scalar-relativistic r²SCAN run on single gas-phase pair of neutral Ne and Au atoms, lowest electronic state found, the interaction energy over the bare nuclei's repulsion (remark: not checked against measurements) finished: Coulomb screening function at an internuclear distance of 0.25 Å = 0.167, Coulomb screening function at an internuclear distance of 0.3 Å = 0.128, Coulomb screening function at an internuclear distance of 0.35 Å = 0.100, Coulomb screening function at an internuclear distance of 0.4 Å = 0.0802, Coulomb screening function at an internuclear distance of 0.45 Å = 0.0647, Coulomb screening function at an internuclear distance of 0.5 Å = 0.0524
B3LYP-D4/C-PCM run on the first intermediate in the aqueous cleavage of the Si-N bond of Si(NHSiH3)2(OH)-NHSiH3 (a cluster model of silicon nitride) by water (helped by H3PO4), 3 further explicit waters, etchant at 1 mol/L, associative path; at this point: adduct finished: silicon–nitrogen separation along the bond to the leaving group = 2.052 Å
r²SCAN ΔSCF on HSE06 geometries run on HfO₂ on the In-terminated (001) face of InAs, Hf atom (bonded to 5 O at 2.00 to 2.11 Å and 1 H at 2.13 Å; 1.9 Å into the amorphous HfO2 from the interface) in a stack (remark: atoms' shifts narrowly missed their lab check; one small model of the interface; the frozen core made Hf's shifts 21% too large in test molecules) finished: Hf 4f core-electron binding energy shift (ΔCEBE), with the a-HfO₂ interior average set to zero = -0.44 eV
DD-PBE0 run on nitrogen substituting for oxygen in amorphous indium gallium zinc oxide (In:Ga:Zn = 1:3:2), at an O site originally bonded to Ga at 1.89 Å, Zn at 1.99 Å, Zn at 1.99 Å, Zn at 2.00 Å (remark: a learned potential made the glass; not checked against measurements, and a related check on crystals missed; one site in one model) finished: trap depth E_c − E_t (-/+) = 1.42 eV, trap level E_t − E_v (-/+) = 2.44 eV
PBEsol ΔSCF on r²SCAN+rVV10 geometries run on (111)-oriented CoSi₂ with a bare surface ending in the atomic planes Si, Co, Si, surface Co atom (bonded to 7 Si, and to Ti of the adsorbate; 0.4 Å below the adsorbate-free surface's top heavy atom) beside intact adsorbed TiCl4, coverage 0.91 per nm² (remark: its lab check passed, but had no case like this; its calibration, in a metal, may not carry over; at best metastable, as a reacted form is lower) finished: cobalt 2p3/2 electron binding energy below the Fermi level after calibration against a single experimental peak = 778.78 eV
PBE0-D3(BJ) on r²SCAN+rVV10 geometries run on Si₂₈B₆P₄O₇₅ model of BPSG with three B and two P for every 14 Si, reaction B-O + HCl → B-Cl + H-O of one molecule with one B-O bond, at one 1.38 Å bond picked as typical, with the attacked B bonded to 3 O, and the leaving O to 1 B and 1 P at an angle of 142° to the bond (remark: the same calculation in r2SCAN+rVV10 missed its lab check on reaction energies; the glass is a bond-switching model) finished: energy of reaction from the separated gas molecule and glass, negative when energetically favored = 0.60 eV
r²SCAN+rVV10 run on cobalt cluster containing 5 atoms, supported on tantalum(110), lowest form found, unreacted with the surface (remark: this method missed its lab check; its magnetic state differs between methods) finished: binding energy per atom relative to isolated adatoms (positive = bound) = 0.06 eV, binding energy of one atom to the rest of the adsorbed cluster, relative to an isolated adatom (positive if bound) = 0.15 eV, E_bind per atom, free-atom reference (positive = stable) = 4.71 eV, dissociation energy into adsorbed 3-atom and 2-atom clusters = 0.26 eV
RPBE//r²SCAN+rVV10 run on fluorinated α-Al₂O₃(0001), θ(F) = 15.3 nm⁻², reaction Al(CH3)* + F* + CH4(g) → Al(CH3)2* + HF(g) at a top Al atom (originally bonded to 3 O and 3 F), 1.37 nm² cell (remark: not checked against measurements) finished: reaction energy ΔE for taking up the ligand = 3.35 eV
RPA@PBEsol//r²SCAN+rVV10 run on H₂S adsorption on fluorinated monoclinic HfO₂(001), bridging F coverage 7.6 nm⁻², coverage 0.95 per nm², intact (remark: not checked against measurements; one of several forms of this termination; the surface is metastable, as it has a lower form) finished: adsorption energy (negative if bound) = -0.80 eV
DD-PBE0 on HSE06 geometries run on alpha-quartz SiO2 [P3221], B on Si's site next to interstitial F, charge -1, spin 1/2, about C1 symmetry finished: spin population summed over all B atoms = 0.00 electrons, spin population summed over all F atoms = 0.00 electrons, spin population summed over all O atoms = 1.03 electrons, spin population summed over all Si atoms = -0.03 electrons
ωB97X-D3(BJ) run on gaseous BEt⁺, doublet, rearranged, cation of: ethylboron finished: minimum internuclear distance r_min(B–C) = 1.472 Å
HSE06//r²SCAN+rVV10 run on initially bare wurtzite-structure ZnO(101̄0) in which each of 4.5 O per nm² has been replaced by 2 Br, reaction O(surface) + Br2(g) → 2 Br(surface) + 1/2 O2(g), 1.34 nm² cell (remark: not checked against measurements; a rebuilt layer, which a real surface needn't reach) finished: integral reaction energy at this coverage, averaged from zero coverage = -0.75 eV